DFT results

According to LDA, Sn2CGe (space group P3m1) has a near-Fermi-level density of states (DOS, window half-width ≈ 0.2 eV) of 0.158 states/eV per atom.
At the r²SCAN level, PdNi3Ag2Sn2 (space group Pm) shows a near-Fermi-level density of states (DOS, window half-width ≈ 0.2 eV) of 0.557 states/eV per atom.
At the LAK level, NbO6Zr2 (space group P-3m1, trigonal) (+2.4% biaxial strain in the (0001) plane) (remark: doubtful: the average over energy may be far from the value at the Fermi level itself, and can even change the other way) shows a near-Fermi-level density of states (DOS, window half-width ≈ 0.2 eV) of 0.681 states/eV per atom.
At the revPBE level, trigonal BaSi2 (space group P-3m1) (-3% biaxial strain in the (0001) plane) shows a near-Fermi-level density of states (DOS, window half-width ≈ 0.2 eV) of 0.280 states/eV per atom, an average electron speed at the Fermi level of 5.615 10⁵ m/s, an elastic strain energy of 18.15 meV atom⁻¹ and an average in-plane stress (tensile positive) of -3.958 GPa.
At the vdW-DF-C09 level, HfTiN (space group Cmmm) (+1.5% biaxial strain in the (001) plane) shows a near-Fermi-level density of states (DOS, window half-width ≈ 0.2 eV) of 0.454 states/eV per atom.
According to GGA-PBEsol, AgGaSeTe (space group P3m1, trigonal) (-2.4% uniaxial strain along [0001]) has a near-Fermi-level density of states (DOS, window half-width ≈ 0.2 eV) of 0.360 states/eV per atom, an average electron speed at the Fermi level of 6.384 10⁵ m/s and a uniaxial tensile stress (negative in compression) of -1.639 GPa.
According to GGA-PBE, Ag2CuSn (space group P21/m) (+0.5% uniaxial strain along [001]) has a near-Fermi-level density of states (DOS, window half-width ≈ 0.2 eV) of 0.248 states/eV per atom.
According to revPBE, BaO6Ru2Sr (space group Fm-3m, cubic) has a near-Fermi-level density of states (DOS, window half-width ≈ 0.2 eV) of 0.485 states/eV per atom, a near-E_F spin polarization of 3.06 % and a highest spin moment of any atom of 1.005 Bohr magnetons.
According to GGA-PBE, IrNiPt2Si4 (space group Pm, monoclinic) (+1.5% biaxial strain in the (100) plane) has a near-Fermi-level density of states (DOS, window half-width ≈ 0.2 eV) of 0.278 states/eV per atom, an elastic strain energy of 6.432 meV atom⁻¹ and an average in-plane stress (tensile positive) of 4.705 GPa.
At the GGA-PBEsol level, Si4TaTi (space group F222, orthorhombic) shows a near-Fermi-level density of states (DOS, window half-width ≈ 0.2 eV) of 0.261 states/eV per atom.
At the PBE+D3 level, SnC7 (space group P-6m2) shows a near-Fermi-level density of states (DOS, window half-width ≈ 0.2 eV) of 0.079 states/eV per atom.
At the GGA-PBE level, hcp technetium (space group P63/mmc, hexagonal) shows a near-Fermi-level density of states (DOS, window half-width ≈ 0.2 eV) of 1.013 states/eV per atom, a G_VRH of 141.4 GPa, a modulus of elasticity (Hill average) of 366.9 GPa, a structural energy difference ΔE relative to the fcc phase of -70.38 meV atom⁻¹, an isotropic Poisson ratio (VRH) of 0.298 and a polycrystalline longitudinal sound velocity of 6.594 km/s. Experiment gives it a shear modulus of 123 GPa (hcp, polycrystal, 298 K), a Young's modulus of 322 GPa (hcp), a Poisson's ratio of 0.31 (hcp) and a longitudinal speed of sound of 6220 m/s (hcp, polycrystal, 298 K).